When Ni3Sb2PCl (C2, No. 5) is calculated with SevenNet-l3i5 (machine-learned potential), the atomic volume is 17.6 Å³ per atom.